Simulation summary

crystal; system; method; remark; result
amorphous Si2N2O slab bearing NH2 (1.7 nm⁻²), OH (3.4 nm⁻²) and NH (3.4 nm⁻²); reaction N-H* + SiH3Cl → N-SiH3* + HCl, 1.18 nm² cell, gas at 10 Pa; transition-state theory on optB88-vdW//r2SCAN+rVV10; "r2SCAN+rVV10 missed its lab check on sticking probabilities; its edge-sharing tetrahedra may be unusually reactive; one patch of a glass that a learned potential made; the saddle may be that of another motion; the slab has a lower form"; log10 of the first-order rate constant for reaction of the adsorbed species, in s⁻¹, at 250 °C 4.7
Cu on the Co site at the Σ11 (113)[1-10] symmetric tilt grain boundary in fluorite CoSi2; one solute atom per 0.94 nm²; DFT-r2SCAN; "not checked against measurements; the host has moments that may be an artifact; the fracture surfaces are metastable"; "ΔW_sep per solute atom (Rice-Wang), solute at the most stable site of either fracture surface, negative for embrittlement -0.99 eV; segregation-induced change in ideal work of fracture per unit area, solute at its most stable site on either fracture surface -0.17 J/m^2; surface segregation energy from a substitutional site in bulk CoSi2, solute at its most stable site on either fracture surface (negative if bound) -1.01 eV"
amorphous MoO3 slab with a surface OH density of 4.1 per nm², modeling the native oxide on molybdenum; tris(acetylacetonato)ruthenium adsorbed, 1.46 nm² cell; HSE06-D3(BJ)//r2SCAN+rVV10; "not checked against measurements; an electron probably moves on adsorption; one patch of a glass that a learned potential made; the adsorbed molecule is an ion"; energy change on adsorption of the intact molecule (negative if bound) -1.94 eV
a-InGaZnO (In:Ga:Zn = 2:1:3); "O atom (bonded to 3 In and 1 Ga; to 2 In and 1 Ga without the defect; 3.64 Å from the defect) at an O vacancy holding one H (charge -1; as H on metal; the missing O was bonded to 1 In, 2 Ga and 1 Zn; nearest metals Ga at 1.3 Å, In at 1.7 Å, Zn at 2.7 Å, Ga at 3.1 Å and Zn at 3.3 Å)"; HSE06 on r2SCAN geometries; "such values missed their lab check; a learned potential made the glass; metals trap two of the electrons, and in HSE06 such forms are almost never as stable as charge +1"; ¹⁷O quadrupole coupling constant (C_Q) -2.68 MHz
As2Se3 (amorphous); reaction As-Se + H2O → As-OH + H-Se of one molecule with one As-Se bond, at one 2.4 Å bond picked for a low transition state and for a low product, with the attacked As bonded to 3 Se, and the leaving Se to 2 As at an angle of 86° to the bond, with the molecule beside it, before it reacts; r2SCAN+rVV10; a learned potential made the glass; "Bader atomic charge Q of the attacked arsenic centre 0.83 e; atoms-in-molecules (AIM) net charge of the leaving selenium -0.46 e; Bader charge on the O atom of the molecule -1.24 e; partial charge (Bader) on the transferred H 0.62 e"
AlN(10-10), with one NH2 on each top Al and one H on each top N; "band of the scissor of CH2 bonded to C and N (mixed with the antisymmetric deformation of CH3 bonded to C; antisymmetric deformation of CH3 bonded to N; 3 modes per cell) at the reacting site after the step N-H* + Hf(NEtMe)4 → N-Hf(NEtMe)3* + HNEtMe, 0.9 nm² cell"; r2SCAN+rVV10; "noisy force constants; the product may have lower forms"; portion of the band attributable to the stated motion 39 %
amorphous HfO2 with 6.7 F atoms/nm²; "C atom (in C2H3O2; bonded to 2 O and C) of reacted acetic acid (split into C2H3O2 (on Hf) and H (on O)), coverage 0.84 per nm²"; r2SCAN ΔSCF on r2SCAN+rVV10 geometries; "not checked against measurements; one small patch, and a learned potential made the glass; the surface is metastable, as it has a lower form; other products may be lower; less sure, as electrons probably drifted into a level that the hole pulls down"; "BE(C 1s) − BE(C 1s, C bonded to 2 O and C in AcOH gas) -0.54 eV; core-hole screening contribution to the C 1s binding energy shift with respect to C bound to 2 O and another C in gaseous AcOH -1.84 eV"
(2×1)-reconstructed Si(100) carrying one Cl on every dimer atom; "etch step (*Ge)2(*SiCl)SiCl + HCl(g) → (*Ge)2SiCl2 + *SiHCl (HCl breaking the Si-Si dimer bond; Ge in place of two of the site's Si neighbours), 1.18 nm² cell"; r2SCAN+rVV10; -; "zero-point correction to the adsorption energy before reaction 0.02 eV; change in zero-point energy from the separated reactants to the product 0.07 eV"
a-In-Zn-O (cation ratio In:Zn = 1:1); "O atom (neighbours Zn at 1.89 Å (which has 3 O), Zn at 1.98 Å (4 O), In at 2.11 Å (6 O); 3.25 Å from the defect) at an O vacancy (charge +1; the missing O was bonded to 1 In and 3 Zn; nearest metals In at 1.7 Å, Zn at 2.2 Å, Zn at 2.4 Å, Zn at 2.9 Å and Zn at 3.3 Å)"; HSE06 on r2SCAN geometries; "a learned potential made the glass; it may ionize in a larger cell; this form is never the stable one in HSE06"; "Ns↑ − Ns↓ in the atom's PAW sphere 0.005 electrons; p spin population ρp inside the atom's PAW sphere 0.052 electrons"
melt-quenched amorphous InGaZnO4 (quench rate 3 K/ps); "O atom (bonded to 2 In, 1 Ga and 1 Zn; 3.24 Å from the defect) at an O vacancy holding one H (charge +1; as H on metal; the missing O was bonded to 3 In; nearest metals In at 1.9 Å, In at 2.2 Å, In at 2.3 Å, Ga at 2.9 Å and Ga at 3.5 Å)"; LAK on r2SCAN geometries; "such values missed their lab check; a learned potential made the glass; the sign means little, as η is near 1"; ¹⁷O quadrupole coupling constant (C_Q) 1.57 MHz
a-InGaZnO (In:Ga:Zn = 1:3:2); "O atom (bonded to 1 Ga and 3 Zn; 2.98 Å from the defect) at an O vacancy holding two H (charge +2; as one H on metal and a hydroxyl; the missing O was bonded to 1 In, 1 Ga and 2 Zn; nearest metals Ga at 1.7 Å, Zn at 2.1 Å, Zn at 2.3 Å, In at 2.8 Å and Ga at 3.5 Å)"; DFT-r2SCAN; "not checked against measurements; a learned potential made the glass; without the cell's charged background, about 0.2 eV higher per unit of positive charge; with the core hole its sign may differ"; "initial-state O 1s core-level binding energy shift relative to the O average in the defect-free film 0.65 eV; initial-state ΔBE(O 1s) vs. the same atom without the defect 0.07 eV"
WCl5 adsorbed on hydroxylated m-ZrO2(-111), 4.5 bridging OH nm⁻²; coverage 0.75 per nm², intact; r2SCAN+rVV10; "not checked against measurements; a bond of the surface opens"; E_slab+ads − E_slab − E_ads,free -3.38 eV